First-principles data

When a (1 0 1)-oriented surface of PtIn4 in P4/nbm (8.5 Å film) is calculated with HSE06 hybrid DFT, the calculated bandgap energy is 0.00 eV.
When indium-site gallium in CaInO2Cl in C2/m (1 in 6) is calculated with optB86b-vdW, the calculated maximum gap around the Fermi energy is 2.964 eV and the calculated occupied-unoccupied gap is 2.964 eV.
When a (1 1 0)-oriented surface of Y4RuPt3 in P4/mmm (7.3 Å film) is calculated with HSE06 hybrid DFT (remark: doubtful), the density of states within about 0.2 eV of the Fermi energy is 0.623 states/eV per atom.
We ran r2SCAN meta-GGA on a (1 0 0)-oriented surface of HfSeTe in F-43m (9.7 Å film) (remark: doubtful: the cell's symmetry or starting geometry may have kept it from a lower structure) and found that its surface energy is 0.72 J m⁻².
When a neutral lanthanum vacancy in LaOH in R-3m (24-atom cell, from the pure elements) is calculated with HSE06 hybrid DFT (remark: doubtful: it includes the strain energy of another functional's geometry), the defect formation energy is 11.76 eV.
When Au substituting for W in WAlO4 in C2/m (1 in 6) is calculated with BEEF-vdW (remark: doubtful: it includes the strain energy of another functional's geometry), the substitution energy is 6.92 eV.
When Ti4Al3 in Cmmm is calculated with HSE06 hybrid DFT, the density of states within about 0.4 eV of the Fermi energy is 0.447 states/eV per atom.
We ran SevenNet-l3i5 (machine-learned potential) on NiPt2Ag5 in Cmmm and found that its heat of formation is 0.09 eV atom⁻¹.
When IrRhNi2Al4 in R-3m is calculated with r2SCAN meta-GGA, the density of states within about 0.2 eV of the Fermi energy is 0.549 states/eV per atom.
When neutral aluminum on the tantalum site in TaIrCoAl in P4mm (32-atom cell) is calculated with r2SCAN meta-GGA, the density of states within about 0.4 eV of the Fermi energy is 0.586 states/eV per atom.
We ran r²SCAN+rVV10 on a sheet of PbGeI4 in C2/m (1 layer) and found that its electron affinity (EA) is 3.75 eV.
We ran HSE06 hybrid DFT on the (110) surface of LiScIrSb in F-43m (4.5 Å film) (remark: doubtful: it includes the strain energy of another functional's geometry) and found that its surface energy is 1.23 J m⁻².
When a 2D form of PdV2S2Se4 in C2/m (1 layer) is calculated with optPBE-vdW, the density of states within about 0.2 eV of the Fermi energy is 0.265 states/eV per atom.
When Pd2Au5Zn in Pbam is calculated with HISS, the density of states within about 0.4 eV of the Fermi energy is 0.204 states/eV per atom.
We ran GGA-PBEsol on a (1 1 1)-oriented surface of Ni2As in Fm-3m (9.3 Å film) and found that its vacuum work function is 4.81 eV.
When NiCu7Zn4 in P-1 is calculated with HSE06 hybrid DFT, the density of states within about 0.4 eV of the Fermi energy is 0.244 states/eV per atom.
We ran r2SCAN meta-GGA on a (1 0 1)-oriented surface of Rb2TeO2F4 in I4/m (20.4 Å film) and found that its VBM depth below vacuum is 6.69 eV.
In experiments on undoped SrCu2O2 (I41/amd), the band gap is 3.3 eV (298 K). When copper-site scandium in SrCu2O2 in I4_1/amd (1 in 12) is calculated with GGA-PBEsol, the calculated maximum gap around the Fermi energy is 1.039 eV and the calculated occupied-unoccupied gap is 0.153 eV.
When Sr2CuGe2 in C2/m is calculated with HSE06 hybrid DFT (remark: doubtful: it includes the strain energy of another functional's geometry), the heat of formation is -0.50 eV atom⁻¹.
When a (1 1 0)-oriented surface of TiVAl2 in P4/mmm (7.7 Å film) is calculated with HSEsol, the density of states within about 0.2 eV of the Fermi energy is 0.457 states/eV per atom.
When a neutral germanium vacancy in Sc4GeS2 in P2_1/m (28-atom cell) is calculated with r²SCAN+rVV10+SOC, the density of states within about 0.4 eV of the Fermi energy is 0.634 states/eV per atom.
We ran PET-OMAD-S (machine-learned potential) on the (010) surface of Ir2Rh3 in P21/m (3.8 Å film) and found that its surface energy is 2.74 J m⁻².
We ran r2SCAN meta-GGA on a (11-20)-oriented surface of HfTiV2N4 in R3m (7.5 Å film) and found that its density of states within about 0.2 eV of the Fermi energy is 0.486 states/eV per atom.
We ran HSE06 hybrid DFT on BaAg2Ge2 in Fmmm and found that its calculated bandgap energy is 0.00 eV.